crystal, space group, case, theory, remark, result
ScPt6Al, P4/mmm, "neutral Al-on-Sc antisite, 32-atom cell, from the pure elements", DFT-r2SCAN, -, formation energy E_f 1.74 eV
Ag2GeSSe2, Cmc21, -, DFT-HSE06, -, heat of formation -0.28 eV per atom
monoclinic BaCuSi2P3, P21/m, "point defect Sr_Ba, 1 out of 6", rev-vdW-DF2, doubtful: it includes the strain energy of another functional's geometry, energy of substitution 0.40 eV
tetragonal V3Ru4Ni (100) surface, I4/mmm, film thickness 10.5 Å, DFT-HSE06, -, calculated band gap 0.00 eV
tetragonal ordered Hf0.5Ti0.5N, I41/amd, "point defect V_Ti[0], 32 atoms/cell", PBEsol+DMFT, -, largest paramagnetic-state d-shell local moment at long times 0.147 Bohr magnetons; largest instantaneous d-shell magnetic moment 1.461 Bohr magnetons
tetragonal CaMgGe, P4/nmm, "point defect V_Mg[0], 48 atoms/cell", DFT-r2SCAN, -, average outward relaxation of the first-neighbor shell around the defect -0.047 Å; largest host-atom relaxation distance 0.153 Å
Nb5GaSn2, C2/c, "(100) surface, 10.6 Å film", DFT-HSE06, -, electronic density of states near the Fermi level (within about 0.2 eV) 0.665 states/eV per atom
monoclinic Sn3Cd2S5, C2/m, -, DFT-r2SCAN, -, average volume per atom 23.0 Å^3/atom
tetragonal SrScP (100) surface, P4/nmm, film thickness 4.2 Å, DFT-r2SCAN, -, electronic density of states near the Fermi level (within about 0.2 eV) 1.054 states/eV per atom
orthorhombic TiAu2Zn2, Cmcm, "point defect V_Zn[0] (14-fold site), 30 atoms/cell", DFT-r2SCAN, -, average outward relaxation of the first-neighbor shell around the defect -0.077 Å; largest host-atom relaxation distance 0.470 Å
La2Pt3NiIn2, P3m1, "(11-20) surface, 6.9 Å film", DFT-PBEsol, -, E_vac − EF 3.47 eV
tetragonal Y3PdCu2, P4/mmm, "point defect V_Cu[0], supercell size: 24 atoms, reference: pure elements", SevenNet-0 (machine-learned potential), -, formation energy E_f 0.78 eV
trigonal ZrSnS3Se, P3m1, "point defect Pb_Sn (site 1 of 2), 1 out of 6", HSE06+D3(BJ), -, calculated widest gap in the density of states around EF 0.919 eV; calculated HOMO-LUMO energy gap ΔEHL 0.919 eV
monoclinic Hf15B3C2N10, Cm, two widely spaced dopants, r2SCAN+SOC, -, electronic density of states near the Fermi level (within about 0.4 eV) 0.210 states/eV per atom
Cd2ZnTe3, P1, "V substituting for Zn (site 2 of 2), 1 in 4", DFT-r2SCAN, -, unit-cell edge length a 4.589 Å; cell length b 7.828 Å; lattice parameter c 11.96 Å; avg. dopant–NN distance (4 neighbors) 2.756 Å; volume change per atom 0.815 %
hexagonal Hf4GaGeC2 (11-20) surface, P-6m2, film thickness 8.2 Å, DFT-r2SCAN, -, surface energy per unit area 2.32 J/m²